First-principles data

| Crystal | Space group | Method | Result |
|---|---|---|---|
| Ni4As | No. 87 | DFT (r2SCAN) | imaginary part of the interband dielectric function at 0.5 eV 79; imaginary part of the interband dielectric function at 0.75 eV 47; imaginary part of the interband dielectric function at 1 eV 35; imaginary part of the interband dielectric function at 1.25 eV 29; imaginary part of the interband dielectric function at 1.5 eV 23; imaginary part of the interband dielectric function at 2 eV 15 |
| InZnLa3 | No. 63 | DFT (r2SCAN) | Fermi-level DOS projected onto La 5d orbitals (per eV per La atom) 0.85; Fermi-level DOS projected onto La 4f orbitals (per eV per La atom) 0.11; Fermi-level DOS projected onto Zn 3d orbitals (per eV per Zn atom) 0.009; Fermi-level DOS projected onto In 5s orbitals (per eV per In atom) 0.035; Fermi-level DOS projected onto In 5p orbitals (per eV per In atom) 0.42 |
| Be3Pt4Ta | No. 123 | DFT (r2SCAN) | density of states at the Fermi level with spin-orbit coupling 0.28 per eV per atom; E_coh with spin-orbit coupling 5.69 eV per atom |
| HfTaN3 | Pnma | DFT (r2SCAN) | Ta–N nearest-neighbor distance 2.06 Å; Hf–N nearest-neighbor distance 2.15 Å |